{"compound": "Ba2FeTaO6", "space_group": "No. 123", "method": "PET-OMat-S (machine-learned potential)", "remark": "not the ground state", "bulk modulus [GPa]": 142}
{"compound": "RhNi2Al3", "space_group": "No. 164", "method": "GGA-PBE", "bulk modulus [GPa]": 169}